Simulation summary

formula & case & theory & remark & domain-wall motion barrier without the defect, for the same wall area [eV] \\
\hline
(Y_Hf, V_O) defect pair at the 180° domain wall parallel to (010) in the polar orthorhombic Pca2₁ phase of HfO$_{2}$ & with the tetragonal pattern reversed and the polar layers in register, which is locally Pbca, charge +1, defect at (0, 0, 0) and (0.25, -0.25, 0.25) of the non-polar parent's cell, 3-fold O site, one defect per 53 Å² of wall, wall moving with oxygen crossing the cation plane & HSE06 on r2SCAN+rVV10 geometries & not checked against measurements & 0.930 \\
La substituting for Hf at the 180° domain wall on (100) in ferroelectric orthorhombic (Pca2_1) HfO$_{2}$ & with the tetragonal pattern kept and the polar layers in register, charge -1, defect at (0.5, 0, 0.5) of the non-polar parent's cell, one defect per 51 Å² of wall, wall moving with oxygen staying in its cation tetrahedron & HSE06 on r2SCAN+rVV10 geometries & not checked against measurements; depends on the cell's width & 0.337 \\